{"formula": "hexagonal TbBr3", "sg": "No. 194", "xc": "r2SCAN+rVV10", "electron mass (in the ab plane) [m_e]": 1.5, "electron mass (along c) [m_e]": 0.39}
{"formula": "trigonal Rb2PrGdO4", "sg": "No. 164", "xc": "DFT (r2SCAN)", "electron mass (in the ab plane) [m_e]": 0.69, "electron mass (along c) [m_e]": 1.3}